First-principles data

formula & symmetry & case & method & remark & isotropic ¹⁷⁷Hf hyperfine coupling a [MHz] & axial ¹⁷⁷Hf hyperfine coupling b (A∥ = a + 2b) [MHz] \\
\hline
monoclinic HfO2 & P2_1/c & scandium-silicon pair (Sc_Hf–Si_Hf), charge 0, spin 1/2, about C1 symmetry, nucleus: Hf with 7 O at 2.02 to 2.33 Å, 3.54 Å from the atom with the most spin & hybrid DFT (HSE06) & a lower, rearranged state exists; the isotropic part lacks core polarization & -9.33 & 0.70 \\